Simulation summary

Formula, Space group, Case, Functional, Remark, Result
Ge5Si9, No. 44, -, PBEsol, doubtful: the gap is so narrow that the bands may be inverted, hole mass (harmonic mean over directions) 0.175 m_e
GeTi3O8, P312, -4.5% uniaxial strain along [0001], GFN1-xTB (tight binding), -, "hole mass (harmonic mean over directions) 2.364 m_e; energy relative to the unstrained cell 9.978 meV/atom; uniaxial stress, positive in tension -3.326 GPa"
Sn3S5Se, No. 156, -, optB88-vdW, -, hole mass (harmonic mean over directions) 0.561 m_e
Sc2AlN3, Immm, -3% biaxial strain in the (001) plane, r2SCAN, -, "hole mass (harmonic mean over directions) 0.403 m_e; energy relative to the unstrained cell 32.91 meV/atom; mean in-plane stress, positive in tension -17.14 GPa"
delafossite AgAlO2, No. 166, -, LDA, doubtful, hole mass (harmonic mean over directions) 1.256 m_e
polar orthorhombic ZrO2, -, +1% biaxial strain in the (001) plane, PBEsol, -, "hole mass (harmonic mean over directions) 1.897 m_e; energy relative to the unstrained cell 3.001 meV/atom; mean in-plane stress, positive in tension 4.196 GPa"
Cu2ScAlO4, No. 12, -, PBE, doubtful, hole mass (harmonic mean over directions) 5.741 m_e
HfSnO4, No. 11, "+1% biaxial strain in the (010) plane, other dimensions held", PBEsol, -, "hole mass (harmonic mean over directions) 1.694 m_e; energy relative to the unstrained cell 2.138 meV/atom; mean in-plane stress, positive in tension 3.338 GPa"
ordered Si0.5Ge2.5N4, No. 6, +0.75% uniaxial strain along [001], r2SCAN, doubtful, hole mass (harmonic mean over directions) 5.582 m_e
zinc blende AlP, No. 216, +1.5% shear strain between [110] and [001], PW91, -, hole mass (harmonic mean over directions) 0.345 m_e; energy relative to the unstrained cell 0.897 meV/atom; shear stress 0.918 GPa
Sr3V2O8, R-3m, -1.2% uniaxial strain along [0001], r2SCAN, doubtful, hole mass (harmonic mean over directions) 2.226 m_e
Zr3Cl4F2, -, "sheet, +0.75% uniaxial strain in its plane, at right angles to a shortest lattice vector", PBEsol, -, "hole mass (harmonic mean over directions) 0.499 m_e; energy relative to the unstrained cell 0.366 meV/atom; uniaxial stress, positive in tension 0.673 N/m"
AlScTa2O8, No. 3, -, GLLB-SC, -, hole mass (harmonic mean over directions) 2.802 m_e
GaSbO4, No. 152, on the lattice of GaAsO4, PBE, doubtful, hole mass (harmonic mean over directions) 3.422 m_e
InAlO3, No. 161, +0.75% uniaxial strain along [1-100], LDA, -, hole mass (harmonic mean over directions) 2.906 m_e
cubic perovskite CaTiO3, -, -, LDA, doubtful, hole mass (harmonic mean over directions) 1.255 m_e
Ti2N2O, No. 36, -, mBJ, doubtful, hole mass (harmonic mean over directions) 2.463 m_e
KNaMgF4, No. 107, -2.4% biaxial strain in the (001) plane, mBJ, doubtful, hole mass (harmonic mean over directions) 6.748 m_e
ordered Ba0.5Sr0.5ZrO3, No. 38, "+2% biaxial strain in the (001) plane, other dimensions held", PBEsol, doubtful, hole mass (harmonic mean over directions) 1.332 m_e
ordered Hf0.5Ti0.5I4, No. 3, +0.5% uniaxial strain along [100], PBE+D3(BJ), -, "hole mass (harmonic mean over directions) 0.577 m_e; energy relative to the unstrained cell 0.082 meV/atom; uniaxial stress, positive in tension 0.162 GPa"
ordered Sc0.5In0.5N, No. 166, -, PBE, -, hole mass (harmonic mean over directions) 0.419 m_e; shear modulus (Hill average) 100.1 GPa; Young's modulus (Hill average) 253.2 GPa; elastic constant C11 355.4 GPa; elastic constant C12 103.9 GPa
V2O5, No. 8, -, PBE, doubtful, hole mass (harmonic mean over directions) 1.813 m_e
NaAg3I4, No. 215, -1.5% biaxial strain in the (001) plane, GFN1-xTB (tight binding), -, "hole mass (harmonic mean over directions) 0.729 m_e; energy relative to the unstrained cell 1.234 meV/atom; mean in-plane stress, positive in tension -0.353 GPa"
SrMgF4, No. 36, -, PBE, doubtful, hole mass (harmonic mean over directions) 7.090 m_e